Computed values

Crystal; Space group; Case; Method; Remark; Result
alpha-Al₂O₃; R3̄c, no. 167; oxygen self-interstitial, in its lowest form at each charge; DFT-HSE06; "the supercell may bias an open shell's anisotropy; not checked against measurements"; "lowest principal value of the elastic dipole tensor for q = +1, EF = E_VBM (positive = expansive) 9.0 eV; P2 (principal elastic dipole components ordered P1 ≤ P2 ≤ P3, positive = expansive), q = +1, EF = E_VBM 11.8 eV; largest principal elastic dipole component, q = +1, Fermi level referenced to and set at the VBM (positive sign for lattice dilation) 27.0 eV"
4H-SiC; P63mc; interstitial Sn, in the lowest form on its migration path; DFT-PBEsol; "depends on the cell's size; not checked against measurements"; "algebraically smallest eigenvalue of Pij, the elastic dipole tensor, in the 0 charge state (positive if the crystal expands) 20.2 eV; intermediate principal elastic dipole component, charge 0 (sign convention: positive = expansive) 30.0 eV; highest principal component of the elastic dipole tensor, P_max (charge state 0, positive for expansion of the host) 51.9 eV"
alpha-quartz SiO2; P3221; interstitial Mg, in the lowest form on its migration path; DFT-r2SCAN; not checked against measurements; "lowest principal value of the elastic dipole tensor for q = +2, EF = E_VBM (positive = expansive) -2.3 eV; P2 (principal elastic dipole components ordered P1 ≤ P2 ≤ P3, positive = expansive), q = +2, EF = E_VBM -0.7 eV; largest principal elastic dipole component, q = +2, Fermi level referenced to and set at the VBM (positive sign for lattice dilation) 4.6 eV"
baddeleyite (ZrO₂); -; titanium atom occupying a zirconium lattice site, in its lowest form at each charge; DD-r2SCAN; "the supercell may bias an open shell's anisotropy; not checked against measurements"; "lowest principal value of the elastic dipole tensor for q = -1, EF = E_VBM (positive = expansive) -5.9 eV; P2 (principal elastic dipole components ordered P1 ≤ P2 ≤ P3, positive = expansive), q = -1, EF = E_VBM -3.7 eV; largest principal elastic dipole component, q = -1, Fermi level referenced to and set at the VBM (positive sign for lattice dilation) 0.8 eV"